Simulation summary

4H silicon carbide (11-20) grown on Pnma strontium carbonate (101) by r2SCAN+rVV10 → interface separation energy 1.05 J m⁻², shortest interatomic distance across the interface 1.77 Å, interfacial dipole 2.89 eV
I41/amd TiO2(112) on Pnma MoO3(100) by r2SCAN+rVV10 → interface separation energy 0.534 J m⁻², shortest interatomic distance across the interface 2.30 Å, interfacial dipole 1.11 eV
R-3m KTbS2(10-11) grown on R-3m antimony telluride (0001) by r2SCAN+rVV10 → interface separation energy 0.231 J m⁻², shortest interatomic distance across the interface 3.31 Å, interfacial dipole -0.690 eV
F-43m indium phosphide (100) grown on R3m germanium telluride (11-20) by r2SCAN+rVV10 → interface separation energy 0.950 J m⁻², shortest interatomic distance across the interface 2.35 Å, interfacial dipole -0.431 eV
P63mc cadmium selenide (10-10) grown on R-3m Bi2Te2S(0001) by r2SCAN+rVV10 → interface separation energy 0.314 J m⁻², shortest interatomic distance across the interface 3.17 Å, interfacial dipole 0.598 eV
Cmcm Pd3Te2(010) grown on Pm-3m strontium titanate (100) by r2SCAN+rVV10 (remark: this method failed a lab check: work of separation) → interface separation energy 1.08 J m⁻²
P42/mnm tin dioxide (110) grown on P42/mnm magnesium antimonate (001), coincidence cell 2 by r2SCAN+rVV10 → interface separation energy 1.94 J m⁻², shortest interatomic distance across the interface 2.01 Å, interfacial dipole 0.386 eV
F-43m LiZnP(110) on F-43m BeSe(110) by r2SCAN+rVV10 → interface separation energy 0.338 J m⁻², shortest interatomic distance across the interface 2.14 Å, interfacial dipole -0.972 eV